C diffusion along the Σ11 (113)[1-10] symmetric tilt grain boundary in bcc Mo by RPBE (remark: the same calculation in r2SCAN missed its lab check) → E_segr vs the solute in its ground-state site in bulk Mo (<0 = bound) -2.78 eV